Simulation summary

[TASK] interstitial H near the interface of nitrided SiO2 on 4H-SiC(11-20), 2.3 Å into the amorphous SiO2 from interface 1, bonded to 1 N at charge +1, bonded to 1 Si at charge -1 (remark: one site in one model; its depth differs with its charge; the same calculation in HSE06 missed its lab check): transition level above valence band of 4H-SiC (+1/-1) = 2.37 eV